Q: What does r²SCAN+rVV10 give for a surface Ru atom (bonded to 9 Ru, and to F of the adsorbate; 1.2 Å below the adsorbate-free surface's top heavy atom) beside intact adsorbed BF3 on 0.25 ML O(hcp)/Ru(0001)-(2×2) (coverage 0.99 × 10¹⁴ cm⁻²)?
A: The min. Ru-Ru bond distance is 2.57 angstrom, the longest Ru–Ru bond length is 2.75 angstrom and the distance from surface Ru to the bonded F atom of the adsorbate is 2.27 angstrom.